First-principles data

crystal; case; functional; remark; S 2p3/2 binding energy (referenced to the vacuum level of the adsorbate-free surface, calibrated to one measured line) [eV]; S 2p3/2 chemical shift referenced to the substrate's own S 2p3/2 line [eV]
zinc-blende ZnS(110) at 1 ML H2S (one per top Zn), a third of it split into SH and H; "surface S atom (bonded to 2 H; donating 2 H bonds to S; 1.9 Å above the adsorbate-free surface's top heavy atom) beside reacted EtSH (bonded to the surface, from which H2S came loose), areal coverage of 0.82 per square nanometer"; HSE06 ΔSCF on r2SCAN+rVV10 geometries; "its lab check passed, but had no case like this; the surface is metastable, as it has a lower form; other products may be lower"; 168.18; 1.82